Simulation summary

Q: What does OFR2 give for ZrHfS3Te (P3m1, trigonal) (+0.5% biaxial strain in the (0001) plane)?
A: The average DOS within approximately ±0.2 eV of the Fermi level is 0.231 states/eV per atom.

Task: estimate the GAM result for ScRuNiAl (F-43m).
Answer: average DOS within approximately ±0.2 eV of the Fermi level 0.317 states/eV per atom and average electron speed at the Fermi level 3.532 10⁵ m/s

Q: What does HSE06 give for AgInS2 (P3m1, trigonal)?
A: The average DOS within approximately ±0.2 eV of the Fermi level is 0.064 states/eV per atom.

Q: What does HSE06 give for Hf2TaNbGe2 (P-4m2)?
A: The average DOS within approximately ±0.2 eV of the Fermi level is 0.274 states/eV per atom, the polycrystalline shear modulus in the Voigt-Reuss-Hill approximation is 78.81 GPa, the isotropic Young's modulus in the Voigt–Reuss–Hill (VRH) scheme is 204.4 GPa, the elastic tensor component C11 is 225.5 GPa, the elastic tensor component C12 is 189.2 GPa and the elastic tensor component C13 is 83.63 GPa.